First-principles data

N12 predicts that Pt3Sc2Ca in P4/mmm, no. 123 has an electronic density of states near the Fermi level (within about 0.2 eV) of 0.554 states/eV per atom.
OFR2 gives Al3PAs2 in P-3m1, no. 164 an electronic density of states near the Fermi level (within about 0.2 eV) of 0.354 states/eV per atom.